Compound	Symmetry	Functional	Result
In₂Ti₂N	R3̄m	r2SCAN	Ti c-axis RMS displacement at 298 K 0.066 Å; √⟨u_⊥c²⟩ of Ti at 298 K 0.066 Å; In c-axis RMS displacement at 298 K 0.076 Å; √⟨u_⊥c²⟩ of In at 298 K 0.093 Å; N c-axis RMS displacement at 298 K 0.073 Å; √⟨u_⊥c²⟩ of N at 298 K 0.067 Å
Ga₂Sr₂SiO₇	P2₁	r2SCAN	root-mean-square displacement of strontium atoms along a at 298 K 0.084 Å; rms displacement u_rms of Sr along [010] at T = 298 K 0.089 Å; Sr c-axis RMS displacement at 298 K 0.091 Å; root-mean-square displacement of gallium atoms along a at 298 K 0.076 Å; rms displacement u_rms of Ga along [010] at T = 298 K 0.072 Å; Ga c-axis RMS displacement at 298 K 0.071 Å
BeBa₂P₂	Ibam	r2SCAN+rVV10	root-mean-square displacement of barium atoms along a at 298 K 0.112 Å; rms displacement u_rms of Ba along [010] at T = 298 K 0.107 Å; Ba c-axis RMS displacement at 298 K 0.105 Å; root-mean-square displacement of beryllium atoms along a at 298 K 0.107 Å; rms displacement u_rms of Be along [010] at T = 298 K 0.114 Å; Be c-axis RMS displacement at 298 K 0.109 Å
K₃TbP₂O₈	P2₁/m	r2SCAN	root-mean-square displacement of phosphorus atoms along a at 298 K 0.077 Å; rms displacement u_rms of P along [010] at T = 298 K 0.078 Å; P c-axis RMS displacement at 298 K 0.071 Å; root-mean-square displacement of oxygen atoms along a at 298 K 0.109 Å; rms displacement u_rms of O along [010] at T = 298 K 0.113 Å; O c-axis RMS displacement at 298 K 0.098 Å
hexagonal zinc telluride	P6₃mc	r2SCAN+rVV10	Zn c-axis RMS displacement at 298 K 0.120 Å; √⟨u_⊥c²⟩ of Zn at 298 K 0.123 Å; Te c-axis RMS displacement at 298 K 0.101 Å; √⟨u_⊥c²⟩ of Te at 298 K 0.106 Å
sodium zirconium arsenate (NaZr₂(AsO₄)₃)	R3̄c	r2SCAN	Na c-axis RMS displacement at 298 K 0.100 Å; √⟨u_⊥c²⟩ of Na at 298 K 0.180 Å; Zr c-axis RMS displacement at 298 K 0.070 Å; √⟨u_⊥c²⟩ of Zr at 298 K 0.074 Å; As c-axis RMS displacement at 298 K 0.088 Å; √⟨u_⊥c²⟩ of As at 298 K 0.073 Å
V₂O₅H₂	C2/m	r2SCAN+U+rVV10	root-mean-square displacement of hydrogen atoms along a at 298 K 0.175 Å; rms displacement u_rms of H along [010] at T = 298 K 0.145 Å; H c-axis RMS displacement at 298 K 0.115 Å
Na5ReO6	C2/m	r2SCAN	root-mean-square displacement of oxygen atoms along a at 298 K 0.084 Å; rms displacement u_rms of O along [010] at T = 298 K 0.083 Å; O c-axis RMS displacement at 298 K 0.087 Å
Fe₄CaO₆	Cmcm	r2SCAN+U	root-mean-square displacement of calcium atoms along a at 298 K 0.064 Å; rms displacement u_rms of Ca along [010] at T = 298 K 0.081 Å; Ca c-axis RMS displacement at 298 K 0.092 Å; root-mean-square displacement of iron atoms along a at 298 K 0.070 Å; rms displacement u_rms of Fe along [010] at T = 298 K 0.072 Å; Fe c-axis RMS displacement at 298 K 0.072 Å
C2H6MnO6P2	P-1	r2SCAN+rVV10	root-mean-square displacement of manganese atoms along a at 298 K 0.094 Å; rms displacement u_rms of Mn along [010] at T = 298 K 0.092 Å; Mn c-axis RMS displacement at 298 K 0.098 Å; root-mean-square displacement of hydrogen atoms along a at 298 K 0.175 Å; rms displacement u_rms of H along [010] at T = 298 K 0.184 Å; H c-axis RMS displacement at 298 K 0.174 Å
AgSi2BO6	C2/c	r2SCAN	root-mean-square displacement of boron atoms along a at 298 K 0.077 Å; rms displacement u_rms of B along [010] at T = 298 K 0.078 Å; B c-axis RMS displacement at 298 K 0.081 Å; root-mean-square displacement of oxygen atoms along a at 298 K 0.099 Å; rms displacement u_rms of O along [010] at T = 298 K 0.103 Å; O c-axis RMS displacement at 298 K 0.089 Å
Sn2P2S6	P21/c	r2SCAN	root-mean-square displacement of sulfur atoms along a at 298 K 0.132 Å; rms displacement u_rms of S along [010] at T = 298 K 0.145 Å; S c-axis RMS displacement at 298 K 0.148 Å